Crystal, System, Method, Remark, Result
a-InGaZnO (In:Ga:Zn = 2:1:1), "O atom (neighbours In at 2.04 Å (which has 4 O), In at 2.16 Å (5 O), In at 2.17 Å (6 O)), defect-free, melt-quenched sample 7, broadened by 1 eV, energy scale aligned to the experimental peak of ZnO", LAK with a full core hole on r²SCAN geometries, not checked against measurements; a learned potential made the glass, "O K-edge absorption cross section at the 1st of 4 peaks 0.84 Mb; O K-edge XAS intensity at the top of peak 2 of 4 (as a cross section) 0.73 Mb; oxygen K-edge X-ray absorption cross section at peak 3 of 4 0.50 Mb; O K-edge NEXAFS peak height (absolute cross section, 4th of 4 peaks) 0.44 Mb"
intermediate complex on the reactant side of the transition state for the gas-phase insertion AlF3 + SiHCl → Al(SiHClF)F2, multiplicity: singlet, ωB97M-V//ωB97X-D3(BJ), not checked against measurements, enthalpy at 298 K with respect to the infinitely separated reactants -133.8 kJ/mol